DFT results

PW91 gives FeIrPdNi in No. 47 a calculated bandgap energy of 0.00 eV.